Calculated properties

LAK on r2SCAN geometries run on amorphous InGaZnO4 of low density (5.53 g/cm³), In atom (with a share of the trapped electrons; neighbours O at 2.08, 2.12, 2.13 and 2.22 Å; nearest metal In at 2.88 Å; 3.37 Å from the defect) at interstitial H (charge -1; as a hydroxyl; nearest metals In at 2.5 Å, Ga at 2.5 Å, Ga at 2.6 Å, Zn at 2.6 Å and In at 3.1 Å) (remark: such values missed their lab check, which had only other elements; a learned potential made the glass; metals trap two of the electrons, and in HSE06 such forms are almost never as stable as charge +1; includes a lasting rearrangement of the glass) finished: quadrupole coupling constant C_Q of ¹¹⁵In = -169 MHz, electric field gradient asymmetry parameter = 0.48
HSE06 on r2SCAN geometries run on amorphous multicomponent oxide with In, Ga and Zn cations in a mole ratio of 10:1:1, In atom (bonded to 5 O; 3.59 Å from the defect) at an O vacancy holding one H (charge +1; as H on metal; the missing O was bonded to 3 In; nearest metals In at 1.9 Å, In at 2.2 Å, In at 2.8 Å, In at 3.3 Å and In at 3.6 Å) (remark: such values missed their lab check, which had only other elements; a learned potential made the glass) finished: quadrupole coupling constant C_Q of ¹¹⁵In = 168 MHz
r²SCAN run on amorphous multicomponent oxide with In, Ga and Zn cations in a mole ratio of 4:1:1, In atom (bonded to 6 O; 2.83 Å from the defect) at an O vacancy holding two H (charge +2; as one H on metal and a hydroxyl; the missing O was bonded to 2 In, 1 Ga and 1 Zn; nearest metals In at 1.6 Å, Ga at 2.4 Å, In at 2.5 Å, Zn at 2.8 Å and In at 3.7 Å) (remark: such values missed their lab check, which had only other elements; a learned potential made the glass) finished: quadrupole coupling constant C_Q of ¹¹⁵In = 178 MHz, electric field gradient asymmetry parameter = 0.80
r²SCAN run on In2O3 with an amorphous structure, In atom (neighbours O at 2.07, 2.19, 2.25, 2.26 and 2.59 Å; H at 1.84 Å; nearest metal In at 3.23 Å; 1.84 Å from the defect) at an O vacancy holding two H (charge 0; as two H on metals; the missing O was bonded to 4 In; nearest metals In at 2.0 Å, In at 2.1 Å, In at 2.9 Å, In at 3.2 Å and In at 3.6 Å) (remark: such values missed their lab check, which had only other elements; a learned potential made the glass; the structure isn't a minimum in HSE06) finished: quadrupole coupling constant C_Q of ¹¹⁵In = 333 MHz, electric field gradient asymmetry parameter = 0.35